{"formula": "EuTiO3Cl", "sg": "C2/m", "case": "at a temperature of 600 K", "xc": "DFT-r2SCAN", "median mean free path of heat-carrying phonons [nm]": 8.9, "median heat-carrier speed [km/s]": 2.6, "median lifetime of the phonons responsible for heat conduction [ps]": 3.2}
{"formula": "Ag2In2GeSe6", "sg": "Cc", "case": "holes", "xc": "r²SCAN with spin–orbit coupling", "remark": "The undoped crystal's own electrons and holes change the coefficient by 10 μV/K or more up to 10¹⁹ per cm³ at 900 K, and the second set's often at heavier doping and lower temperature too. Those values, of which some even have their sign reversed, hang on the gap, and on giving electrons and holes the same relaxation time. r2SCAN usually makes a gap too narrow. HSE06 gives these bands a gap of 1.34 eV", "(S²σ/τ)_max at T = 300 K subject to abs(S) ≥ 100 μV/K [×10¹⁰ W/(m K² s)]": 4.7}
{"formula": "LiGdO2", "sg": "Pnma", "case": "at a temperature of 300 K", "xc": "DFT-r2SCAN", "50% quantile of the κL-weighted phonon frequency distribution for a 100 nm grain size [cm^-1]": 75, "90% quantile of the κL-weighted phonon frequency distribution for a 100 nm grain size [cm^-1]": 227}
{"formula": "Li5Pt2H9", "sg": "I4/mcm", "case": "holes", "xc": "r²SCAN with spin–orbit coupling", "remark": "The undoped crystal's own electrons and holes change the coefficient by 10 μV/K or more up to 10¹⁹ per cm³ at 300 K, up to 10²⁰ at 600 K and up to 10²⁰ at 900 K, and the second set's often at heavier doping and lower temperature too. Those values, of which some even have their sign reversed, hang on the gap, and on giving electrons and holes the same relaxation time. r2SCAN usually makes a gap too narrow. HSE06 gives these bands a gap of 0.78 eV", "S (300 K, doping 1e+18 cm⁻³) [μV K⁻¹]": 16, "S (300 K, doping 1e+19 cm⁻³) [μV K⁻¹]": 348, "S (300 K, doping 1e+20 cm⁻³) [μV K⁻¹]": 176, "S (300 K, doping 1e+21 cm⁻³) [μV K⁻¹]": 36}
{"formula": "Ca2BN2Cl", "sg": "Pnma", "xc": "DFT-r2SCAN", "u_rms(N) along a at 298 K [Å]": 0.104, "root mean square displacement (RMSD) of N along the crystallographic b axis at 298 K [Å]": 0.099, "r.m.s. amplitude of thermal vibration of N along the c-axis at T = 298 K [Å]": 0.092, "u_rms(Cl) along a at 298 K [Å]": 0.110, "root mean square displacement (RMSD) of Cl along the crystallographic b axis at 298 K [Å]": 0.108, "r.m.s. amplitude of thermal vibration of Cl along the c-axis at T = 298 K [Å]": 0.103}
{"formula": "Zn3SnS2F6", "sg": "P-3m1", "xc": "DFT-HSE06", "ε∞": 3.14, "index of refraction": 1.77, "birefringence δ": 0.108, "sub-bandgap reflectance": 0.078, "electronic polarizability [Å³ per formula unit]": 18.0}
{"formula": "hexagonal CdSe", "case": "holes", "xc": "r²SCAN with spin–orbit coupling", "remark": "The undoped crystal's own electrons and holes change the coefficient by 10 μV/K or more up to 10¹⁸ per cm³ at 900 K, and the second set's often at heavier doping and lower temperature too. Those values hang on the gap, and on giving electrons and holes the same relaxation time. r2SCAN usually makes a gap too narrow. HSE06 gives these bands a gap of 1.45 eV", "maximum power factor divided by relaxation time at 300 K [×10¹⁰ W/(m K² s)]": 5.8, "maximum power factor divided by relaxation time at 600 K [×10¹⁰ W/(m K² s)]": 18, "maximum power factor divided by relaxation time at 900 K [×10¹⁰ W/(m K² s)]": 38}
{"formula": "SbSeI", "sg": "Pnma", "xc": "HSE06 with spin–orbit coupling", "ratio of electrical conductivity to relaxation time at 900 K without doping [×10¹⁸ per Ω m s]": 0.00027}
{"formula": "SrTeS3", "sg": "Pna2_1", "xc": "r²SCAN+rVV10 and r²SCAN", "frequency of the strongest IR mode [cm^-1]": 301, "integrated intensity of the strongest infrared absorption band [km/mol]": 439, "total IR intensity [km/mol]": 2088, "maximum polar LO phonon wavenumber [cm^-1]": 372}
{"formula": "chalcopyrite CdSnP2", "sg": "I-42d", "xc": "r²SCAN+rVV10 and r²SCAN", "remark": "signs depend on the cell's orientation", "e14 [C/m2]": 0.13, "e36 [C/m2]": 0.05}
{"formula": "BaZn3(CO3)4", "sg": "R32", "xc": "DFT-r2SCAN", "remark": "signs depend on the cell's orientation", "d11 coefficient for second-harmonic generation [pm/V]": 1.54}
{"formula": "Y4SnTe4", "sg": "C2/m", "xc": "r²SCAN+rVV10", "Y phonon band center [cm^-1]": 130, "Sn phonon band center [cm^-1]": 125, "Te phonon band center [cm^-1]": 100}
{"formula": "CdCN2", "sg": "R-3m", "case": "C 1s core electrons, reference: graphite, in space group 194", "xc": "DFT-r2SCAN", "core-level-to-VBM binding energy difference [eV]": 285.50, "chemical shift of the core level [eV]": 1.10, "initial-state BE shift [eV]": 0.20, "screening correction to the initial-state core-level shift [eV]": 0.89}
{"formula": "CsMgI3", "sg": "P6_3/mmc", "case": "holes", "xc": "r²SCAN with spin–orbit coupling", "(S²σ/τ)_max at T = 300 K subject to abs(S) ≥ 100 μV/K [×10¹⁰ W/(m K² s)]": 9.8}
{"formula": "ZrTe5", "sg": "Cm", "case": "conduction electrons", "xc": "r²SCAN with spin–orbit coupling", "remark": "The undoped crystal's own electrons and holes change the coefficient by 10 μV/K or more up to 10¹⁸ per cm³ at 300 K, up to 10¹⁹ at 600 K and up to 10²⁰ at 900 K, and the second set's often at heavier doping and lower temperature too. Those values, of which some even have their sign reversed, hang on the gap, and on giving electrons and holes the same relaxation time. r2SCAN usually makes a gap too narrow. HSE06 gives these bands a gap of 0.29 eV", "S (600 K, doping 1e+18 cm⁻³) [μV K⁻¹]": -14, "S (600 K, doping 1e+19 cm⁻³) [μV K⁻¹]": -208, "S (600 K, doping 1e+20 cm⁻³) [μV K⁻¹]": -199, "S (600 K, doping 1e+21 cm⁻³) [μV K⁻¹]": -85}
{"formula": "LaMnO4", "sg": "P2_1/c", "xc": "r²SCAN+U", "max. phonon frequency [cm^-1]": 905, "maximum ωLO(Γ) [cm^-1]": 891, "⟨ωph⟩ [cm^-1]": 354, "Debye temperature from the mean lattice vibrational frequency [K]": 680, "widest gap in the phonon density of states [cm^-1]": 290, "vibrational energy at 0 K [meV per atom]": 65.9}
{"formula": "AgBiP2S6", "sg": "P-1", "case": "conduction electrons", "xc": "HSE06 with spin–orbit coupling", "S (300 K, doping 1e+18 cm⁻³) [μV K⁻¹]": -423, "S (300 K, doping 1e+19 cm⁻³) [μV K⁻¹]": -231, "S (300 K, doping 1e+20 cm⁻³) [μV K⁻¹]": -80, "S (300 K, doping 1e+21 cm⁻³) [μV K⁻¹]": -18}
{"formula": "Ca2LaInSe4", "sg": "P2/m", "case": "at a temperature of 300 K", "xc": "r²SCAN+rVV10", "remark": "These force constants put the top of the spectrum at 230 cm⁻¹, where frozen waves give 243, so the fit is doubtful", "median mean free path of heat-carrying phonons [nm]": 14, "median heat-carrier speed [km/s]": 1.7, "median lifetime of the phonons responsible for heat conduction [ps]": 6.6}
{"formula": "Ga2Te5", "sg": "Cmc2_1", "xc": "DFT-r2SCAN", "remark": "signs depend on the cell's orientation", "d33 coefficient for second-harmonic generation [pm/V]": -315, "d31 coefficient for second-harmonic generation [pm/V]": -195, "d32 coefficient for second-harmonic generation [pm/V]": -0.72}
{"formula": "HfOS", "sg": "P2_13", "case": "at a temperature of 300 K", "xc": "DFT-r2SCAN", "median mean free path of heat-carrying phonons [nm]": 56, "median heat-carrier speed [km/s]": 2.4, "median lifetime of the phonons responsible for heat conduction [ps]": 19}
{"formula": "PbZrO3", "sg": "Imma", "case": "holes", "xc": "r²SCAN with spin–orbit coupling", "(S²σ/τ)_max at T = 300 K subject to abs(S) ≥ 100 μV/K [×10¹⁰ W/(m K² s)]": 9.0}
{"formula": "Rh3VS4", "sg": "P-43m", "case": "at a temperature of 300 K", "xc": "DFT-r2SCAN", "50% quantile of the κL-weighted phonon frequency distribution for a 100 nm grain size [cm^-1]": 47, "90% quantile of the κL-weighted phonon frequency distribution for a 100 nm grain size [cm^-1]": 147}
{"formula": "Cs2K2TeO5", "sg": "P4_2/mnm", "case": "at a temperature of 300 K", "xc": "DFT-r2SCAN", "frequency ω at which the normalized cumulative κL reaches 50% [cm^-1]": 35, "frequency ω at which the normalized cumulative κL reaches 90% [cm^-1]": 232}
{"formula": "cubic LiZnSb", "xc": "DFT-r2SCAN", "max. phonon frequency [cm^-1]": 330, "maximum ωLO(Γ) [cm^-1]": 314, "⟨ωph⟩ [cm^-1]": 174, "Debye temperature from the mean lattice vibrational frequency [K]": 333, "widest gap in the phonon density of states [cm^-1]": 122, "vibrational energy at 0 K [meV per atom]": 32.3}